Q: What does r²SCAN molecular dynamics give for the recoil ejection of Si2Br5 from the surface of (100) silicon substrate, originally bare with buckled dimers in a p(2×2) pattern, that has taken up 13.5 × 10¹⁴ Br atoms cm⁻² (single trajectory, recoil energy 1.925 eV, whole Si₂Br₅ group kicked along the outward surface normal, 1 Si–Si bond to the surface, group's Si atom 3.48 Å below the topmost atom, 1.18 nm² cell, 0 K) (remark: may be off, as the trajectory didn't conserve energy well)?
A: The Δz of Si₂Br₅ at 59.45 fs is 0.510 Å, the Δz of Si₂Br₅ at 138.94 fs is 1.01 Å, the Δz of Si₂Br₅ at 365.5 fs is 1.50 Å, the Δz of Si₂Br₅ at 683.47 fs is 2.01 Å, the Δz of Si₂Br₅ at 961.7 fs is 2.50 Å and the Δz of Si₂Br₅ at 1231.97 fs is 3.00 Å.